DFT results

Formula & Symmetry & Case & Theory & Remark & Calculated band gap [eV] \\
\hline
CoSrGe2 & No. 166 & (11-20) surface plane, t_film = 6.0 Å & DFT-r2SCAN & doubtful: the cell isn't fully relaxed & 0.00 \\
ordered Si0.5Sn0.5 & No. 69 & - & DFT-PBEsol & - & 0.00 \\
Co2RhSc3Ge3 & No. 38 & - & DFT-r2SCAN & - & 0.00 \\
TiRuIrAl & - & (110) film, about 11 Å thick & HISS & - & 0.00 \\
Ta3ZrMg5 & No. 44 & - & AM05 & - & 0.00 \\
La3P2S & No. 164 & (11-20) surface plane, t_film = 8.4 Å & WC & - & 0.00 \\
Zn2Cd2S3Te & No. 160 & - & DFT-HSE06 & - & 0.50 \\
InZr5 & No. 65 & - & DFT-HSE06 & - & 0.00 \\
GaTi2 & No. 63 & (001) surface plane, t_film = 9.1 Å & DFT-HSE06 & - & 0.00 \\
CoRuZrSc & No. 99 & - & DFT-r2SCAN & - & 0.00 \\
ZnAg2La3 & No. 123 & (110) surface plane, t_film = 7.9 Å & WC & - & 0.00 \\
NiPdTaTe3 & No. 11 & - & DFT (LDA) & - & 0.00 \\
Bi2CuCs5 & No. 166 & (11-20) surface plane, t_film = 12.9 Å & DFT-HSE06 & - & 0.56 \\
AlGaPdLa & No. 160 & (11-20) surface plane, t_film = 8.5 Å & r2SCAN+SOC & - & 0.00 \\
Ga4Sc3Ge2 & No. 189 & (10-10) surface plane, t_film = 5.9 Å & DFT-PBEsol & - & 0.00 \\
Sr2MgBi2 & Cmc21 & (100) surface, 4.9 Å film & DFT-HSE06 & - & 0.83 \\